First-principles data

Task: estimate the r²SCAN result for Na3Ba7Pt2 (space group Cmmm).
Answer: K_0 14 GPa

Task: estimate the r²SCAN result for monoclinic RaNb2O6 (space group P2_1/c).
Answer: K_0 101 GPa

Q: What does r²SCAN give for Hf5Sb9 (space group P4/n)?
A: The K_0 is 92 GPa.

Task: estimate the r²SCAN result for tetragonal TaFe2B2 (space group I4/mmm).
Answer: K_0 242 GPa

Task: estimate the r²SCAN result for tetragonal PdGe2 (space group I4/mcm).
Answer: K_0 115 GPa

Q: What does r²SCAN give for orthorhombic ScCu (space group Pnma)?
A: The K_0 is 90 GPa.

Task: estimate the r²SCAN result for Ti3NbO (space group Pm-3m).
Answer: K_0 172 GPa

Task: estimate the r2SCAN+rVV10 result for Co2PtTe6 (space group P-31m).
Answer: K_0 56 GPa

Task: estimate the r²SCAN result for orthorhombic Np2Ni3Si5 (space group Ibam).
Answer: K_0 139 GPa

Task: estimate the r²SCAN result for monoclinic Ga10Si2O19 (space group Pm).
Answer: K_0 98 GPa

Q: What does r²SCAN give for orthorhombic Ca2CeO4 (space group Pbam)?
A: The K_0 is 112 GPa.

Task: estimate the r²SCAN result for Fe6Zn2C (space group Fm-3m).
Answer: K_0 162 GPa

Task: estimate the r²SCAN result for tetragonal HfTe4 (space group P4/mcc).
Answer: K_0 30 GPa

Q: What does r2SCAN+U+rVV10 give for monoclinic Gd2Mo3O12?
A: The K_0 is 81 GPa.

Task: estimate the r²SCAN result for SrCo4O8 (space group R-3m).
Answer: K_0 107 GPa

Task: estimate the r2SCAN+rVV10 result for tetragonal Th2AlC2 (space group I4/mmm).
Answer: K_0 126 GPa

Task: estimate the r²SCAN result for orthorhombic RuIr2 (space group Immm).
Answer: K_0 368 GPa

Q: What does r2SCAN+rVV10 give for RhNb9S20 (space group P-1)?
A: The K_0 is 43 GPa.

Task: estimate the r²SCAN result for orthorhombic Ni3Sn2Sb (space group Cmcm).
Answer: K_0 128 GPa

Task: estimate the GGA-PBEsol result for cubic LiTiCoGe (space group F-43m).
Answer: K_0 153 GPa

Q: What does r2SCAN+U give for rhombohedral BaSr4O5 (space group R-3m)?
A: The K_0 is 89 GPa.

Task: estimate the r²SCAN result for cubic Zr3GeO8 (space group P-43m).
Answer: K_0 237 GPa

Q: What does r²SCAN give for monoclinic Tb2Sc3Si4 (space group P2_1/c)?
A: The K_0 is 94 GPa.

Q: What does r2SCAN+rVV10 give for triclinic Pb27Ti2MoO33 (space group P1)?
A: The K_0 is 42 GPa.

Q: What does r2SCAN+rVV10 give for monoclinic (N3S4)(NO3) (space group P2_1/c)?
A: The K_0 is 16 GPa.

Task: estimate the r2SCAN+U result for triclinic AlTi7F24 (space group P-1).
Answer: K_0 20 GPa

Q: What does r²SCAN give for Sm2Hf2O7 pyrochlore?
A: The K_0 is 184 GPa.

Q: What does r2SCAN+U give for triclinic NbV2O6 (space group P1)?
A: The K_0 is 150 GPa.

Q: What does r2SCAN+rVV10 give for tetragonal CaY2O2 (space group I4/mmm)?
A: The K_0 is 44 GPa.

Task: estimate the r²SCAN result for orthorhombic La3GaTe2 (space group Fddd).
Answer: K_0 51 GPa

Q: What does r2SCAN+rVV10 give for Y2MoTe3O12 (space group Pnma)?
A: The K_0 is 66 GPa.

Task: estimate the r²SCAN result for Tc3Ni (space group P63/mmc).
Answer: K_0 307 GPa